Within HSE06 ΔSCF on r2SCAN+rVV10 geometries, a surface Hf atom (bonded to 4 O and 3 F; 2.7 Å below the adsorbate-free surface's top heavy atom) beside intact adsorbed SiMe3Cl on fluorinated monoclinic HfO$_2$($\bar{1}$11) with a surface F density of 18.3 × 10¹⁴ cm⁻² (coverage 0.76 per nm²) (remark: its lab check passed, but had no case like this; the surface is metastable, as it has a lower form; its calibration, in a metal, may not carry over; a bond of the surface opens; less sure for a transition metal in a compound) is found to have a BE(Hf 4f7/2) relative to E$_{vac}$ of the surface prior to adsorption (single-line experimental calibration) of 24.68 eV.